Calculated properties

[r2SCAN+U] norrishite (KLiMn2Si4O12), temperature: 300 K: a-axis κph within one 100 nm crystallite = 7.3 W/m·K, b-axis lattice thermal conductivity of a single 100 nm grain = 7.5 W/m·K, intragranular κ_lat along the c axis (grain size 100 nm) = 0.80 W/m·K
[r2SCAN+U+rVV10] CsCrCl3 (C2/c): mean force-constant self-term for Cs = 25 N/m, mean force-constant self-term for Cr = 130 N/m, mean force-constant self-term for Cl = 65 N/m
[r2SCAN+U] MnGaAlO4 (Cmcm): one-dimensional rms displacement of Mn atoms at 0 K = 0.043 Å, one-dimensional rms displacement of Ga atoms at 0 K = 0.038 Å, one-dimensional rms displacement of Al atoms at 0 K = 0.044 Å, one-dimensional rms displacement of O atoms at 0 K = 0.054 Å
[r2SCAN + spin-orbit coupling] Y3CuGeS7 (P63), conduction electrons: Seebeck coefficient α for a doping density of 1e+18/cm³ at 600 K = -659 μV K⁻¹, Seebeck coefficient α for a doping density of 1e+19/cm³ at 600 K = -462 μV K⁻¹, Seebeck coefficient α for a doping density of 1e+20/cm³ at 600 K = -272 μV K⁻¹, Seebeck coefficient α for a doping density of 1e+21/cm³ at 600 K = -104 μV K⁻¹
[r²SCAN] antifluorite Ir2P: first moment of the normalized iridium partial phonon density of states = 139 1/cm, first moment of the normalized phosphorus partial phonon density of states = 336 1/cm
[r2SCAN + spin-orbit coupling] Sr2CdUO6 (P21/c), electrons (remark: The undoped crystal's own electrons and holes change the coefficient by 10 μV/K or more up to 10¹⁸ per cm³ at 900 K, and the second set's often at heavier doping and lower temperature too. Those values hang on the gap, and on giving electrons and holes the same relaxation time. r2SCAN usually makes a gap too narrow. HSE06 gives these bands a gap of 3.47 eV; The electrons are so heavy that they may hop rather than move in bands, which the calculation assumes): max. power factor/τ (T = 300 K) = 0.35 ×10¹⁰ W/(m K² s), max. power factor/τ (T = 600 K) = 0.18 ×10¹⁰ W/(m K² s), max. power factor/τ (T = 900 K) = 0.12 ×10¹⁰ W/(m K² s)
[r2SCAN+rVV10] BaCaMgSb2 (Cmc21) (remark: without LO-TO splitting): top zone-centre optical mode = 262 1/cm
[r²SCAN] NiPtSi2 (P21/m): first moment of the normalized nickel partial phonon density of states = 188 1/cm, first moment of the normalized platinum partial phonon density of states = 121 1/cm, first moment of the normalized silicon partial phonon density of states = 305 1/cm
[r²SCAN] Pd5TlP (P4/mmm): λe-ph = 0.13, relative contribution of the three lowest phonon branches to λ = 31 %, superconducting transition temperature = 0.00 K, Tc (anisotropic) = 0.00 K, renormalized Sommerfeld coefficient γ0(1 + λep) = 2.6 mJ/(K² mol of formula units), N(EF) for both spins = 0.14 per eV per atom
[r²SCAN] SnP (I4mm): calculated Eg = 0.0 eV
[r²SCAN] Zn5TeSe4 (I-4m2), at 300 K: phonon frequency at which cumulative κ_lat reaches 50% of the total = 41 1/cm, phonon frequency at which cumulative κ_lat reaches 90% of the total = 96 1/cm
[r2SCAN+U] ZnCoO3 (C2/c): first moment of the normalized zinc partial phonon density of states = 187 1/cm, first moment of the normalized cobalt partial phonon density of states = 346 1/cm, first moment of the normalized oxygen partial phonon density of states = 487 1/cm
[r²SCAN] YRh3C (Pm-3m), inner-shell 3d electrons of Rh atoms, reference: rhodium, in space group 225: electron binding energy with the Fermi level taken as zero = 307.28 eV, core-level shift (CLS) = 0.08 eV, initial-state component of the XPS chemical shift = -0.22 eV, final-state relaxation component of ΔBE = 0.30 eV
[r²SCAN] Na2MgSiO4 (Pc): Si–O nearest-neighbor distance = 1.64 Å, Mg–O nearest-neighbor distance = 1.93 Å, Na–O nearest-neighbor distance = 2.25 Å
[r²SCAN] Pr3ReO7 (Cmcm) (remark: has imaginary modes; without LO-TO splitting): top zone-centre optical mode = 755 1/cm
[r2SCAN + spin-orbit coupling] TaRhSi (Pnma), conduction electrons (remark: The undoped crystal's own electrons and holes change the coefficient by 10 μV/K or more up to 10²¹ per cm³ at 300 K, up to 10²¹ at 600 K and up to 10²¹ at 900 K, and the second set's often at heavier doping and lower temperature too. Those values, of which some even have their sign reversed, hang on the overlap, and on giving electrons and holes the same relaxation time. HSE06 gives these bands no gap): Seebeck coefficient α for a doping density of 1e+18/cm³ at 600 K = 8 μV K⁻¹, Seebeck coefficient α for a doping density of 1e+19/cm³ at 600 K = 8 μV K⁻¹, Seebeck coefficient α for a doping density of 1e+20/cm³ at 600 K = 7 μV K⁻¹, Seebeck coefficient α for a doping density of 1e+21/cm³ at 600 K = -12 μV K⁻¹